DFT results

When Mg-site Ca in MgPt$_{3}$O$_{6}$ [No. 65] (1 in 6) is calculated with HSE06 hybrid DFT (remark: doubtful: it includes the strain energy of another functional's geometry), the substitutional energy is -0.92 eV.
When Sb substituting for Ge in SrPdAgGe2 [I-4m2] (1 in 10) is calculated with DFT (PBEsol), the substitutional energy is -0.18 eV.
When Si-site Ga in tetragonal YSi$_{2}$ (1 in 36) is calculated with SevenNet-l3i5 (machine-learned potential), the substitutional energy is -0.36 eV.
When Te substituting for Br (2-fold site) in Rb2NaScBr6 [I4/m] (1 in 30) is calculated with r2SCAN meta-GGA, the substitutional energy is 3.16 eV.
We ran DFT (PBEsol) on Se-site Sb (site 1 of 2) in ScInSe$_{2}$ [No. 160] (1 in 26) and found that its substitutional energy is 1.93 eV.
We ran DFT (PBEsol) on Ru substituting for Ti in NiAs-type TiSe [P63/mmc] (1 in 18) and found that its substitutional energy is 2.80 eV.
We ran r2SCAN meta-GGA on Ga substituting for Cd (site 4 of 4) in Cd4HgSeTe4 [Cm] (1 in 12) (remark: doubtful) and found that its substitutional energy is 1.00 eV.
When Si-site Rh in cubic CaSiO$_{3}$ perovskite [No. 221] (1 in 8) is calculated with MACE-MPA-0+D3(BJ) (machine-learned potential), the substitutional energy is 7.33 eV.
When Ta-site Pt (site 2 of 2) in TaSe$_{3}$ [No. 11] (1 in 8) is calculated with HSE06 hybrid DFT (remark: doubtful: it includes the strain energy of another functional's geometry), the substitutional energy is 3.47 eV.
We ran r²SCAN+rVV10 on Ta-site Pb in TaAs [No. 109] (1 in 18) and found that its substitutional energy is 4.87 eV.
We ran optB86b-vdW on Nb-site Lu in Nb$_{3}$Se$_{4}$ [No. 176] (1 in 12) (remark: doubtful: it includes the strain energy of another functional's geometry) and found that its substitutional energy is -1.36 eV.
When Pb-site Fe in beta-PbO$_{2}$ (1 in 8) is calculated with DFT (PBEsol), the substitutional energy is -0.10 eV.